Simulation summary

Mg₄Ge₃Se₅Te₂ (space group R3m, rhombohedral) / r²SCAN / volume 23 Å³ per atom
Cs₃AgH₄ (space group Imm2, orthorhombic) / GGA-PBEsol (remark: doubtful) / hole mass (harmonic mean over directions) 1.095 m_e
V₄Co₅Sb₅ (space group I4̄, tetragonal) / GGA-PBEsol / volume 16 Å³ per atom
GeSe₂ (space group Fdd2, orthorhombic), +1.8% shear deformation between [100] and [010] / r²SCAN / calculated band gap 1.9 eV [measured: unstrained GeSe2 (amorphous): optical gap 2.24 eV (298 K, approximate)]
PtAg2Au2 (space group Cm) / AM05 (remark: doubtful: it includes the strain energy of another functional's geometry) / energy of formation 0.0 eV per atom
MnPt₄CoNi₃ (space group Imm2, orthorhombic), +2% biaxial strain parallel to (001) / r²SCAN / net moment 1.0 μB per atom
Sb₂SeS₂, atomically thin sheet, under an in-plane biaxial strain of +3% / LAK / electron affinity 4.3 eV
Na₂CdSiSeS₃ (space group P2, monoclinic) / PET-OMat-S (machine-learned potential) / volume 23 Å³ per atom
CoFe₂ (space group Cmcm, orthorhombic) / GGA-PBEsol (remark: doubtful) / net moment 0.2 μB per atom
Hf₂Ti₂Cd₂AlGa (space group Pmm2, orthorhombic) / SevenNet-0 (machine-learned potential) / volume 19 Å³ per atom
Al₄ZrTiO₁₀ (space group Amm2, orthorhombic) / GGA-PBEsol / volume 11 Å³ per atom
CaPdAgSn2 (space group C2) / SevenNet-l3i5 (machine-learned potential) / volume 25 Å³ per atom